W2C (P-31m), vacancy-assisted Mn migration, substitutional on the W site, paired with V_W
functional: RPBE on r2SCAN geometries
local magnetic moment on Mn in the most stable configuration: 2.49 μ_B

NiAl (Pm-3m), manganese–carbon pair, where manganese replaces aluminum and carbon is displaced from the center of a vacant nickel site,, CsCl-type structure, 108-site supercell, pair separation 1.90 Å, lattice-site separation 2.48 Å, 3 shared host neighbors, C coordinated by 1 Ni and 3 Al
functional: DFT (r2SCAN)
magnetic moment on the Mn atom: 3.32 μ_B
magnetic moment on the C atom: 0.13 μ_B

Ti2AlN (P63/mmc), Mn migration by the interstitial mechanism
functional: RPBE on r2SCAN geometries
local magnetic moment on Mn in the most stable configuration: 1.96 μ_B

CuAl2 (I4/mcm), Mn_Cu-O_i pair, θ phase, supercell of 96 sites, pair separation 3.12 Å, 2 common host neighbours, O coordinated by 4 Al
functional: DFT (r2SCAN)
remark: the functionals find different magnetic states
magnetic moment on the Mn atom: 2.81 μ_B
magnetic moment on the O atom: 0.00 μ_B

Re (P63/mmc), vacancy-assisted Mn migration, substitutional on the Re site, paired with V_Re
functional: PBEsol on r2SCAN geometries
magnetic moment of Mn at the transition state: 0.64 μ_B

ZrC (Fm-3m), vacancy-assisted Mn migration, substitutional on the C site, paired with V_C
functional: optB86b-vdW on r2SCAN geometries
magnetic moment of Mn at the transition state: 1.81 μ_B

V2AlC (P63/mmc), Mn_Al
functional: PBEsol on r2SCAN geometries
magnetic moment on the Mn atom: 2.83 μ_B